DFT results

crystal	space group	case	method	remark	number of unpaired electrons in the 0 charge state	number of unpaired electrons in the -1 charge state
KBaYSi2O7	P21/c	Mg on Y's site	r2SCAN with HSE06 band edges	further charges may be stable	1	0.00